At the DFT-PBEsol level, Sn2La (#65) shows a formation energy of -0.74 eV/atom.
According to PBEsol+D3(BJ)+SOC, SnSTe (#156) has a computed band gap of 0.00 eV.